{"compound": "methylated amorphous SiO2 with 2.8 Si-CH3/nm² and 1.4 OH/nm² (model of SiOCH)", "system": "H2O adsorbed on a full inhibitor layer of (dimethylamino)trimethylsilane (bound by SiMe3(NMe2) + H* → SiC3H9* + C2H7N; 0.7 per nm²), 1.45 nm² cell, gas at 10 Pa", "method": "transition-state theory on rev-vdW-DF2//r2SCAN+rVV10", "remark": "r2SCAN+rVV10 missed its lab check on layers' densities and losses; one patch of a glass that a learned potential made; the slab may have a lower form", "lg θ_eq for molecular adsorption at 250 °C, with no reactions considered": -8.0}